Os migration by the vacancy mechanism in Ti2AlN (P63/mmc) (on Al's site, paired with a vacancy of Al) was studied in r2SCAN meta-GGA, where its net atomic charge of Os from Bader analysis, lowest-energy state equals -3.03 e, its μ(Os) in the lowest-energy state equals 0 μ_B, its defect-induced volume change upon relaxation, lowest-energy state equals -3.6 Å3, its minimum Os-Ti distance in the ground state equals 2.75 Å and its minimum Os-Al distance in the ground state equals 2.83 Å.